crystal & system & functional & remark & out-of-plane induced polarization at 1 MV/cm (softer sense) [μC cm⁻²] & electrostatic energy density stored at 1 MV/cm in the dielectrically softer direction along the film normal [J/cm³] \\
\hline
perovskite KNbO3 & (111) film at 0% biaxial strain, space group Cm, pseudocubic axes a ≤ b ≤ c, single domain at 0 K and fixed strain & r²SCAN+rVV10 with PBEsol's Born charges and ε∞ & this method missed its lab check; functionals give different space groups; the cell is polar, so this may be a frozen ferroelectric's response; r2SCAN+rVV10 missed a lab check of how strain shifts anatase's soft mode & 4.60 & 2.38 \\
perovskite SrTiO3 with 4 Ba for Sr in 8 formula units & one quasi-random cell, (110) film clamped to the lattice of SrRuO3, space group Ama2, pseudocubic axes a ≤ b, single domain at 0 K and fixed strain & r²SCAN+rVV10 with PBEsol's Born charges and ε∞ & this method missed its lab check; functionals give different space groups; for one orientation of the dopants; seems to include a switch that may be irreversible; the cell is polar, so this may be a frozen ferroelectric's response; r2SCAN+rVV10 missed a lab check of how strain shifts anatase's soft mode; omits the quantum motion that keeps real SrTiO3 non-polar & 56.61 & 2.37 \\